DFT results

| formula | space group | system | functional | remark | result |
|---|---|---|---|---|---|
| cubic metallic rhodium | Fm3̄m | interstitial C paired with interstitial N, 108-atom host supercell | r2SCAN meta-GGA | - | C-N distance (in the most stable configuration found) 4.67 Å |
| In-Ga-O in the amorphous phase (In:Ga at. ratio 2:1) | - | In atom (with a share of the trapped electrons; neighbours O at 2.07, 2.19, 2.39, 2.43 and 2.49 Å; nearest metal Ga at 2.71 Å; 2.65 Å from the defect) at interstitial H (charge -1; as a hydroxyl; nearest metals Ga at 2.3 Å, Ga at 2.4 Å, In at 2.6 Å, In at 2.8 Å and Ga at 3.0 Å) | r²SCAN ΔSCF | not checked against measurements; a learned potential made the glass; it may ionize in a larger cell; metals trap two of the electrons, and in HSE06 such forms are almost never as stable as charge +1; includes a lasting rearrangement of the glass; without the cell's charged background, about 0.2 eV higher per unit of positive charge | core-level In 3d binding-energy shift (relative to its element's mean in the defect-free film) -0.59 eV |
| protonolysis reaction MoO₂Br₂(g) + CH₃CH₂OH(g) → MoO₂(CH₃CH₂O)Br(g) + HBr(g) | - | - | transition-state theory with Eckart tunneling on ωB97M-V//ωB97X-D3(BJ) | this method missed its lab check on rates | log10 of the rate constant in cm³ molecule⁻¹ s⁻¹ (100 °C, high-pressure limit) -19.0; log10 of the rate constant in cm³ molecule⁻¹ s⁻¹ (200 °C, high-pressure limit) -18.2; log10 of the rate constant in cm³ molecule⁻¹ s⁻¹ (300 °C, high-pressure limit) -17.6; log10 of the rate constant in cm³ molecule⁻¹ s⁻¹ (400 °C, high-pressure limit) -17.2 |
| Y substituted at the Ni position in non-crystalline Ni₆₀Nb₄₀ | - | averaged over the different sites | PBEsol on r²SCAN geometries | not checked against measurements; a learned potential made the glass; only 2 sites gave a value | substitution energy (against bulk Y and bulk Ni) 1.88 eV |
| Ni(CH₂CHCH₂)₂ on the Ni/Si-terminated NiSi(111) surface at an initial Si adatom coverage of 2.6 nm⁻² | - | 1.16 nm² surface supercell | RPBE//rev-vdW-DF2 | the same calculation in rev-vdW-DF2 missed its lab check on clean surfaces | adsorption energy (negative if bound) -0.43 eV; change in adsorption energy from the clean surface (positive if weaker) 1.35 eV |
| Ga-Zn-O in the amorphous phase (Ga:Zn at. ratio 2:1) | - | Ga atom (bonded to 4 O; 3.55 Å from the defect) at an O vacancy (charge 0; the missing O was bonded to 2 Ga and 1 Zn; nearest metals Ga at 1.5 Å, Ga at 1.6 Å, Zn at 3.3 Å, Ga at 3.3 Å and Ga at 3.5 Å) | HSE06 on r²SCAN geometries | such values missed their lab check; a learned potential made the glass | quadrupole coupling C_Q of ⁷¹Ga -10.7 MHz |
| beta-Ga2O3 | C2/m | Be on Ga's site next to interstitial H, charge +1, spin 1/2, on the Ga site with 4 O at a mean 1.84 Å, about C1 symmetry | r²SCAN on HSE06 geometries | - | net spin on all the Be atoms -0.01 electrons; net spin on all the Ga atoms -0.02 electrons; net spin on all the H atoms 0.00 electrons; net spin on all the O atoms 1.03 electrons |
| La₂O₃(0001) (hexagonal, hydroxylated, 10.0 OH/nm²) | - | surface O atom (bonded to 2 La, and to Zr of the adsorbate; 0.2 Å below the adsorbate-free surface's top heavy atom; one of 2 alike) beside the adsorbed product of the step O-H* + O-Zr(NEtMe)3* → (O)2Zr(NEtMe)2* + HNEtMe (earlier: Zr(NEtMe)4 binds at O-H and loses NEtMe as HNEtMe), adsorbed at a surface density of 0.83 × 10¹⁴ per cm² | r²SCAN on r²SCAN+rVV10 geometries | one of several forms of this termination; the surface is metastable, as it has a lower form; the product may have lower forms; a little less sure, as it converged slowly | Bader charge of O (with the core hole, counting its charge) -0.81 e |
| In-Zn-O in the amorphous phase (In:Zn at. ratio 1:5) | - | Zn atom (bonded to 4 O; 3.43 Å from the defect) at an O vacancy holding one H (charge +1; as H on metal; the missing O was bonded to 1 In and 3 Zn; nearest metals In at 2.0 Å, Zn at 2.1 Å, Zn at 2.3 Å, Zn at 3.1 Å and Zn at 3.2 Å) | HSE06 on r²SCAN geometries | such values missed their lab check; a learned potential made the glass | quadrupole coupling C_Q of ⁶⁷Zn -7.2 MHz |
| amorphous HfOF2 | - | reaction Hf* + 4 F* + 4 SiH4(g) → Hf vacancy + HfH4(g) + 4 SiH3F(g) at a top Hf atom (originally bonded to 6 F), 1.39 nm² cell | HSE06-D3(BJ)//r²SCAN+rVV10 | r2SCAN+rVV10 missed its lab check on which materials etch; one site of one small amorphous model | overall reaction energy per atom removed 7.36 eV |
| Ga-Zn-O in the amorphous phase (Ga:Zn at. ratio 5:1) | - | O atom (bonded to 3 Ga; 2.69 Å from the defect) at an O vacancy (charge +2; the missing O was bonded to 2 Ga and 1 Zn; nearest metals Zn at 2.1 Å, Ga at 2.4 Å, Ga at 2.6 Å, Ga at 2.9 Å and Ga at 3.2 Å) | LAK on r²SCAN geometries | such values missed their lab check; a learned potential made the glass | quadrupole coupling C_Q of ¹⁷O 6.29 MHz |
| hydrogen-covered germanium (110) surface | - | reaction GaCl3(g) + H* → GaCl2* + HCl(g) (exchange with a surface group; the two bonds swap partners) at a surface Ge atom, surface cell area 1.36 nm² | RPBE//r²SCAN+rVV10 | not checked against measurements | activation barrier (from the adsorbed state) 1.38 eV; transition-state energy (relative to the separated reactants) 1.43 eV; reverse barrier (from the adsorbed products) 0.89 eV; overall barrier (largest rise from any state to a later one, desorption included) 1.43 eV |